Co₈FeTa₃ [C2/m]; r²SCAN; energy relative to the most stable decomposition products: 81 meV per atom; density of states at the Fermi energy: 0.70 per eV per atom
Sn₂W₅Ta₆ [P4/mmm]; r²SCAN; energy relative to the most stable decomposition products: 43 meV per atom; density of states at the Fermi energy: 0.71 per eV per atom
CaTa2O6 [Pmc21]; r²SCAN; energy relative to the most stable decomposition products: 29 meV per atom
Mg2Sc2Zr6C3N7 [Cmmm]; r²SCAN; energy relative to the most stable decomposition products: 33 meV per atom; cohesive energy E_c: 6.67 eV/atom
Ba7Ca8Ni(O2)16 [P1]; PBE0; energy relative to the most stable decomposition products: 95 meV per atom
Ni3In2Sb [P-3m1]; r²SCAN; energy relative to the most stable decomposition products: 58 meV per atom
Co₃VTa₂ [P6₃/mmc]; r²SCAN; energy relative to the most stable decomposition products: 17 meV per atom; density of states at the Fermi energy: 0.86 per eV per atom
MnHgTe₃O₁₂ [P2]; r2SCAN+U; energy relative to the most stable decomposition products: 46 meV per atom
LiSbO₃ [C2/m]; r²SCAN; energy relative to the most stable decomposition products: 16 meV per atom
TiSr₂GeO₆ [Fm3̄m]; r²SCAN; energy relative to the most stable decomposition products: 9 meV per atom
In₄CdCaSe₄S₄ [F4̄3m]; r2SCAN+rVV10; energy relative to the most stable decomposition products: 99 meV per atom
W2O4(P2O7) [Pnma]; r2SCAN+rVV10; energy relative to the most stable decomposition products: 47 meV per atom